First-principles data

Formula  Space group  Method  Volume [Å3/atom]
VTaNb  I4mm  AM05  16.1